- rock-salt PbTe (Fm-3m), +2.4% uniaxial strain along [001], other dimensions held: PBE0 calculated direct gap Eg,dir 1.725 eV [measured: unstrained PbTe (rocksalt, Fm-3m): smallest direct gap = 0.32 eV (300 K)]
- zinc-blende ZnS (F-43m): GW (G0W0@PBE) calculated direct gap Eg,dir 3.128 eV [measured: band gap = 3.7 eV (sphalerite, 0 K)]
- Ga3Al2As5 (R3m): HSE06 hybrid DFT calculated direct gap Eg,dir 1.762 eV [measured: Al0.40Ga0.60As (alloy, F-43m): band gap = 1.92 eV (film, 296 K, band-edge photoluminescence peak energy, composition by AES)]
- InGa2N3 (indium gallium nitride) (P6_3mc): HSE06+D3(BJ) calculated direct gap Eg,dir 1.735 eV